{"compound": "wurtzite AlN", "space_group": "P63mc", "system": "C on N's site next to Li on Al's site", "method": "r²SCAN", "remark": "C_N–Li_Al can rearrange into a lower defect", "metastable trap level Et − Ev (+1/0) [eV]": 1.02, "metastable trap level Et − Ev (0/-1) [eV]": 0.66}
{"compound": "HfZrO4", "space_group": "Pc", "system": "F on O's site next to a vacancy of Zr, an ordered alloy", "method": "HSE06", "remark": "F_O–v_Zr can rearrange into a lower defect", "metastable trap level Et − Ev (-1/-2) [eV]": 1.97, "metastable trap depth Ec − Et (-1/-2) [eV]": 3.61, "metastable trap level Et − Ev (-2/-3) [eV]": 1.43, "metastable trap depth Ec − Et (-2/-3) [eV]": 4.15}
{"compound": "ferroelectric orthorhombic hafnium(IV) oxide", "system": "Zr substituting for Hf next to a native O interstitial (Zr(Hf)–O(i))", "method": "HSE06", "metastable trap level Et − Ev (+1/0) [eV]": 0.77, "metastable trap depth Ec − Et (+1/0) [eV]": 5.32, "metastable trap level Et − Ev (0/-1) [eV]": 2.92, "metastable trap depth Ec − Et (0/-1) [eV]": 3.17, "metastable trap level Et − Ev (-1/-2) [eV]": 1.81, "metastable trap depth Ec − Et (-1/-2) [eV]": 4.28}
{"compound": "β-trisilicon tetranitride", "space_group": "P6_3/m", "system": "Mg substituting for Si next to antisite Si on the N sublattice (Mg(Si)–Si(N))", "method": "r²SCAN", "metastable trap level Et − Ev (+3/+2) [eV]": 1.73, "metastable trap level Et − Ev (+2/+1) [eV]": 1.00}